DFT-PBEsol gives a neutral In vacancy in InGaAl2O6 (R3) (40-atom cell, from the pure elements) an E_form of 7.96 eV.